| crystal | symmetry | case | functional | remark | electron affinity [eV] | observed |
|---|---|---|---|---|---|---|
| AlGa2AsSe3 | Cm | (010)-oriented surface, 9.7-Å-thick slab | DFT (PBEsol) | doubtful: the cell's symmetry or starting geometry may have kept it from a lower structure | 4.20 | - |
| YCaSe2F | P4/nmm | (100)-oriented surface, 7.9-Å-thick slab | HSE06 hybrid DFT | - | 3.59 | - |
| InSbSe3 | - | neutral point defect V_{Se} (next to 3 In and 3 Sb) in a sheet, supercell of 20 atoms | HSE06 hybrid DFT | - | 4.49 | - |
| AgSbS2 (silver antimony disulfide) | P2/c | (001)-oriented surface, 10.8-Å-thick slab | DFT (PBEsol) | - | 4.19 | - |
| ramsdellite TiO2 | Pnma | (100) surface, 14.1 Å film | OFR2 | - | 4.98 | TiO2 (phase not stated): electron affinity 4.2 eV (approximate, solar cell photoanode) |
| BiAlSr2O6 | I4/m | (100)-oriented surface, 11.1-Å-thick slab | DFT-LDA | - | 5.75 | - |
| CaCuAs | I41md | (110) surface, 7.2 Å film | r2SCAN meta-GGA | - | 3.48 | - |
| IrBa3C3N3 | P63/m | (0001)-oriented surface, 5.7-Å-thick slab | DFT-LDA | - | 1.17 | - |
| Sr2Nb2O7 (strontium pyroniobate) | C2/m | (110)-oriented surface, 5.6-Å-thick slab | HSE03 | - | 2.14 | - |
| CdCN2 (cadmium carbodiimide) | R-3m | (11-20)-oriented surface, 8.8-Å-thick slab | GAM | - | 2.75 | - |
| BeTlSbCl6 | P3 | sheet, 2 layers | DFT-LDA | doubtful | 1.60 | - |
| AlCl3 (aluminium trichloride) | - | point defect Sn_{Al} in a sheet, 1 out of 8 | DFT-LDA | - | 5.90 | - |
| Ti2NiO5 | Cmcm | (001)-oriented surface, 9.8-Å-thick slab | LDA+U | - | 3.32 | - |
| ordered MgS0.5Se0.5 | I-42d | (110)-oriented surface, 10.2-Å-thick slab | DFT (PBEsol) | - | 3.36 | - |
| Bi2AgO3F | P21/m | (010)-oriented surface, 5.3-Å-thick slab | HSEsol+SOC | - | 3.15 | - |
| Cd2SnO4 (dicadmium stannate) | Pbam | (010)-oriented surface, 9.9-Å-thick slab | HISS | - | 4.22 | - |
| InSbS3 | C2/m | ultrathin sheet, 2-layer slab | HSE06+D3 | - | 4.38 | - |
| ordered Hf0.5Zr0.5S0.5Se1.5 | Cm | ultrathin sheet, 3-layer slab | r²SCAN+rVV10 | doubtful | 5.29 | - |
| In4CdP4Se | R3m | (11-20)-oriented surface, 6.3-Å-thick slab | r2SCAN meta-GGA | - | 4.44 | - |
| Na2Cu2ZrS4 | C2/m | (001) surface, 19.5 Å film | HSE06 hybrid DFT | - | 2.28 | - |
| GaP (gallium monophosphide) | P42/mnm | (100)-oriented surface, 13.3-Å-thick slab | MVS | - | 3.89 | GaP (F-43m): electron affinity 3.4 eV ((100) face, cleaned and annealed surface, UV photoemission) |
| CuC2NH2Br | P-1 | ultrathin sheet, 2-layer slab | DFT (PBEsol) | - | 3.65 | - |
| InP | P42/mnm | (100) surface, 10.8 Å film | HSE12s | - | 3.84 | InP (F-43m): electron affinity 4.3 eV ((100) face, cleaned and annealed surface, UV photoemission) |
| chalcopyrite zinc germanium dinitride | - | (110)-oriented surface, 6.4-Å-thick slab | SOGGA | - | 4.27 | - |
| LiBeN | P21/c | (001) surface, 4.7 Å film | DFT (PBEsol) | - | 3.96 | - |
| CaBaAsF | - | (101)-oriented film, thickness ≈ 8 Å, indices referred to the ordered cell, Pb substituted for the outermost Ca | HSE06 hybrid DFT | - | 2.55 | - |
| AuRbTe | P63/mmc | (11-20)-oriented surface, 7.0-Å-thick slab | DFT (PBEsol) | - | 2.88 | - |
| Cu2GeSe2Te | Imm2 | (100)-oriented surface, 8.1-Å-thick slab | SCAN+rVV10 | - | 4.90 | - |
| Pb3SSeTe | C2/m | (100)-oriented surface, 19.5-Å-thick slab | optB86b-vdW | - | 4.15 | - |
| InNbO3 | - | neutral Nb vacancy in a sheet, 30-atom cell | DFT (PBEsol) | - | 4.67 | - |
| K6O2Se | P-31m | (11-20)-oriented surface, 6.9-Å-thick slab | DFT (PBEsol) | - | 1.21 | - |
| In2BSb3 | I-4m2 | (100) surface, 8.5 Å film | HSE06 hybrid DFT | doubtful | 4.07 | - |